DFT results

bare Ru(0001) vs. a-TiO₂ (4.1 OH/nm²), initial uptake of tricarbonyl(trimethylenemethane)ruthenium after the inhibitor 3-hexyne (100 Pa; a layer with a one-molecule gap in each cell wherever it stays), at 10 Pa precursor; transition-state theory on r2SCAN+rVV10 (no better than guessing on published processes) (remark: this method missed its lab check on sticking probabilities; first steps on ideal surfaces, not a film's selectivity; one patch of a glass that a learned potential made; this approach missed its lab check on selectivity; uptake on Ru(0001) is rough; uptake on TiO2 is rough); log10 of the uptake rate ratio of Ru(0001) to TiO₂ at 150 °C: -1.3; log10 of the uptake rate ratio of Ru(0001) to TiO₂ at 250 °C: -2.5